hexagonal GeO2, Al dopant on a Ge site (AlGe), net spin 2 μB at charge +1 and 1 μB at charge 0, in a metastable form at charge +1 | DFT-HSE06 | mass-weighted displacement ΔQ between charge states +1 and 0 3.76 amu^½ Å | peak atomic displacement for the +1/0 charge-state pair 0.27 Å
4H-SiC (P63mc), S–N complex (S_C–N_i), 4H polytype, charge 0, spin 1/2, on the hexagonal site of C, about C1 symmetry, nucleus: N with 1 S at 1.59 Å and 2 Si at 1.71 to 1.73 Å, part of the defect, 3.07 Å from the atom with the most spin | DFT-HSE06 (remark: this charge is never the stable one) | a_iso(¹⁴N) 0.55 MHz | nitrogen-14 anisotropic hyperfine parameter (A∥ − a)/2 0.07 MHz | site spin magnetisation (Voronoi-cell integration) 0.001 electrons | site-projected net spin of p character (PAW sphere) -0.001 electrons
fluorinated monoclinic HfO2(-111) surface (18.3 F/nm²), C atom (bonded to 3 H and N; 1.7 Å above the adsorbate-free surface's top heavy atom) of intact adsorbed HfCp(NMe2)3, coverage 0.76 per nm² | r2SCAN ΔSCF on r2SCAN+rVV10 geometries (remark: not checked against measurements; the surface is metastable, as it has a lower form; a bond of the surface opens) | binding-energy shift of the C 1s photoelectron line from that of C with 3 H and one N as bonded neighbours in the gaseous HfCp(NMe2)3 precursor 0.70 eV | C 1s XPS binding energy shift due to initial-state effects, relative to C attached to 3 H and N in HfCp(NMe2)3 precursor vapor 1.56 eV | C 1s final-state shift with respect to C bonded to 3 H and N in the free HfCp(NMe2)3 molecule -0.86 eV
In dangling bond with two P and one O back bonds near the interface between HfO2 and In-terminated InP(001), 1.0 Å into the InP from interface 2, the lower cation-terminated (001) face of InP against HfO2 | HISS (remark: one site in one model; one charge is only metastable; the carrier is trapped on other atoms nearby; a charge may be bound only by the small cell; the same calculation in HSE06 failed its lab check on Si and SiC) | trap energy ET − EV for the +1/0 transition, with respect to the InP valence band 2.19 eV | trap energy ET − EV for the 0/-1 transition, with respect to the InP valence band 1.87 eV
amorphous In-Zn mixed oxide with a molar In-to-Zn ratio of 2:1, In atom (neighbours O at 2.12, 2.16, 2.16 and 2.20 Å; H at 1.82 Å; nearest metal In at 3.24 Å; 1.82 Å from the defect) at an O vacancy holding two H (charge 0; as two H on metals; the missing O was bonded to 4 In; nearest metals In at 1.7 Å, In at 2.4 Å, In at 2.4 Å, In at 2.8 Å and Zn at 3.7 Å) | LAK ΔSCF on r2SCAN geometries (remark: not checked against measurements; a learned potential made the glass; includes a lasting rearrangement of the glass) | In 3d BE shift vs. mean In BE of the defect-free film 0.09 eV
uncoated ZrN(100) substrate, ordered monolayer of the phosphonic acid C12H27O3P (R-PO(OH)2 → RPO3H* + ½ H2, R = dodecyl) | r2SCAN+rVV10 on rev-vdW-DF2 geometries (remark: this kind of calculation missed its lab check) | grafting density σ with minimum energy per molecule (σ = 3.18, 3.82 or 4.77) 3.82 molecules/nm²
RuO2 (P42/mnm), interstitial He atom (He_i), most stable site, He next to 6 O and 2 Ru, He taken from He gas | RPBE on rescaled r2SCAN geometries (remark: not checked against measurements; run without spin, though r2SCAN would give the crystal moments) | heat of solution without zero-point correction 2.32 eV | ZPE-corrected solution energy (ZPE from r2SCAN) 2.43 eV
ZnSe, Si dopant on a Zn site (SiZn), charge +2, no free-carrier scattering, 1e20 defects/cm³ | HSE06 (partly with r2SCAN force constants) + T-matrix and Boltzmann transport (remark: the same calculation in r2SCAN missed its lab check on dopants that give free carriers; the defect's scattering is probably a little low) | average defect scattering rate of 0.5 THz phonons from the force-constant difference alone 0.028 ns⁻¹ | average defect scattering rate of 1 THz phonons from the force-constant difference alone 0.60 ns⁻¹ | average defect scattering rate of 1.5 THz phonons from the force-constant difference alone 11 ns⁻¹ | average defect scattering rate of 2 THz phonons from the force-constant difference alone 73 ns⁻¹ | average defect scattering rate of 3 THz phonons from the force-constant difference alone 56 ns⁻¹
AbbA BaC-stacked ZrSSe/GaSe heterobilayer with ZrSSe on top, ordered S-Zr-Se from the bottom, sites lettered from the bottom, anions in capitals, strained to a common lattice | DFT (LDA) (remark: not checked against measurements) | valence band edge Ev relative to the vacuum above the top surface -6.016 eV | E_CBM − E_vac (top side) -5.465 eV
the reaction AlCl3* → AlCl2* + Cl* on Al-terminated Al3Ta(110) precovered with 15.1 F per nm², 1.4 nm² cell | harmonic transition-state theory on optB88-vdW//rev-vdW-DF2 (remark: the same calculation in rev-vdW-DF2 missed its lab check on clean surfaces' barriers; the surface itself rearranges; the layer rearranges into a lower form than its reference; it may split as it lands; counts from the reactant's rearranged layer; the search may have missed a lower arrangement of the layer; may include a further rebuilding of the surface; may be too fast, as any rise to the separated fragments isn't counted) | log10 of the rate constant of the forward reaction in s⁻¹ at 200 °C 10.8 | log10 of the rate constant of the forward reaction in s⁻¹ at 300 °C 11.1 | log10 of the rate constant of the forward reaction in s⁻¹ at 400 °C 11.3
amorphous Ga-Zn mixed oxide with a molar Ga-to-Zn ratio of 1:2, O atom (bonded to 4 Zn; 3.66 Å from the defect) at an O vacancy holding one H (charge -1; as H on metal; the missing O was bonded to 1 Ga and 3 Zn; nearest metals Ga at 1.7 Å, Zn at 1.9 Å, Zn at 2.1 Å, Zn at 2.3 Å and Ga at 3.5 Å) | HSE06 on r2SCAN geometries (remark: such values missed their lab check; a learned potential made the glass; metals trap two of the electrons, and in HSE06 such forms are almost never as stable as charge +1) | ¹⁷O quadrupolar coupling constant C_Q 1.73 MHz
zinc-blende GaAs (F-43m), As on Ga's site next to Be on Ga's site, charge 0, spin 1/2, about Cs symmetry, nucleus: Ga with 4 As at 2.45 to 2.46 Å, 10.14 Å from the atom with the most spin | DFT-HSE06 (remark: the isotropic part lacks core polarization) | ⁶⁹Ga principal hyperfine coupling constant (smallest in magnitude) 58.7 MHz | intermediate-magnitude principal value of the ⁶⁹Ga hyperfine tensor 59.0 MHz | ⁶⁹Ga A-tensor eigenvalue of largest magnitude 64.6 MHz
homogeneous gas reaction in which RhCl(PF3)2 and Al(C2H5)3 swap ligands to yield Rh(C2H5)(PF3)2 and Al(C2H5)2Cl | ωB97M-V//ωB97X-D3(BJ) (remark: not checked against measurements) | enthalpy of reaction at 298 K -110.6 kJ mol⁻¹ | Gibbs free energy of the products relative to the reactants at 100 °C and 1 bar -106.5 kJ mol⁻¹ | Gibbs free energy of the products relative to the reactants at 200 °C and 1 bar -105.9 kJ mol⁻¹ | Gibbs free energy of the products relative to the reactants at 300 °C and 1 bar -105.3 kJ mol⁻¹ | Gibbs free energy of the products relative to the reactants at 400 °C and 1 bar -104.8 kJ mol⁻¹
TaN (P-62m), La diffusion by exchange with a vacancy, on Ta's site, paired with a vacancy of Ta | PBEsol on r2SCAN geometries (remark: the same calculation in r2SCAN missed its lab check; may not be converged with the cell's size; a structure wasn't relaxed in its final electronic state) | Ea for diffusion at constant cv 4.89 eV
H-containing O vacancy near the interface of Al2O3 on an As-terminated In0.5Ga0.5As(001) surface, 2.8 Å into the amorphous Al2O3 from interface 1, the upper As-terminated (001) face of In0.5Ga0.5As against Al2O3 | DFT-HSE06 (remark: one site in one model; one charge is only metastable; the glass itself may hold the carrier; this method missed its lab check) | trap energy ET − EV for the +1/0 transition, with respect to the In0.5Ga0.5As valence band 1.26 eV
β-Si3N4 (P63/m), vacancy of Si next to interstitial H, net spin 1 μB at charge 0 and 0 μB at charge -1 | DD-r2SCAN + one-dimensional multiphonon theory with HSE06 coupling (remark: from an extrapolated curve; near or past the s-wave limit, so it only shows fast capture; such values missed their lab check badly, and real capture can be far faster) | direct multiphonon-emission cross section for valence-band hole capture at room temperature, q = -1 1.8e-14 cm²